First-principles data

MACE-MPA-0 (machine-learned potential) run on Ti₃Al₅ in Pmmm, +3% biaxial (001) strain at constant perpendicular cell length finished: E(ε) − E(0) = 22.98 meV per atom, avg. in-plane stress (+ = tension) = 7.079 GPa
GGA-PBEsol run on Li2InGaO4 in C2/m finished: average volume per atom = 9.9 Å³ per atom
PBE+U run on LuGdRu2C4 in Pmma finished: E_form = -0.11 eV per atom
GFN1-xTB (tight binding) run on GeSi₅ in Pmma finished: lowest optical phonon frequency at Γ (imaginary shown as negative) = 70.97 cm^-1
GGA-PBEsol run on TiTaSi₄ in P2₁/m finished: N(E) within ~0.4 eV of E_F = 0.405 states/eV per atom
LDA (VWN) run on Co2Pd in P-3m1, -3% biaxial strain in the (0001) plane finished: N(E) within ~0.2 eV of E_F = 0.797 states/eV per atom, Fermi velocity averaged over the Fermi surface = 4.086 10⁵ m/s, spin polarization P close to the Fermi level = -52.17 %, largest local magnetic moment (spin contribution) = 1.723 Bohr magnetons
GGA-PBE run on RbLiTa2O6 in R32 (remark: doubtful: it includes the strain energy of another functional's geometry) finished: E_form = -2.56 eV per atom
PET-OMat-S (machine-learned potential) run on MnFeCo6 in P4/mmm, -1.2% biaxial strain in the (100) plane finished: average volume per atom = 10.1 Å³ per atom
PET-OMat-S (machine-learned potential) run on Li₂TlPb in Fm-3m finished: average volume per atom = 21.9 Å³ per atom
GGA-PBE run on Cs₂RbF₃ in I4/mmm, +2.4% biaxial (110) strain at constant perpendicular cell length (remark: without LO-TO splitting) finished: highest-frequency Γ mode without LO–TO splitting = 174 cm^-1
rev-vdW-DF2 run on V₂WMoS₈ in P-6m2, +0.75% isotropic strain within the (0001) plane finished: N(E) within ~0.4 eV of E_F = 0.315 states/eV per atom, spin polarization P close to the Fermi level = -17.86 %, largest local magnetic moment (spin contribution) = 0.671 Bohr magnetons, E(ε) − E(0) = 1.391 meV per atom, avg. in-plane stress (+ = tension) = 1.845 GPa
r²SCAN run on In2AsBi in P-4m2 finished: average volume per atom = 26.5 Å³ per atom